Simulation summary

Within rigid-ion Morse (force field), orthorhombic magnesium cobalt oxide (MgCoO2) (space group Pmmm) is found to have a bulk modulus B of 164 GPa.
In experiments on Sn (Fd-3m), the Debye temperature is 210 K (gray). In experiments on Sn (I41/amd), the Knoop hardness is 7.1 kgf/mm² (100 g load, mechanically polished) and the transverse speed of sound is 1.67 km/s (293 K, isotropic solid). In experiments on Sn (phase not stated), the longitudinal speed of sound is 3.32 km/s (plate (bulk) velocity). gray tin (tin) was studied in GFN1-xTB (tight binding), where its Vickers hardness H_V from an empirical formula equals 2.697 GPa, its longitudinal wave velocity of the polycrystalline aggregate equals 3.798 km s⁻¹, its transverse wave speed c_T in a polycrystalline solid equals 1.766 km s⁻¹ and its Debye temperature derived from elastic moduli equals 182.0 K.